DFT results

* an extra Ni atom in amorphous Al2SiO5, mean over cells' lowest sites: r²SCAN+rVV10 on r²SCAN geometries (remark: not checked against measurements; a learned potential made the glass) (2+/+) charge transition level above the VBM 1.97 eV, (+/0) charge transition level above the VBM 3.14 eV, acceptor ionization energy (0/−) 3.48 eV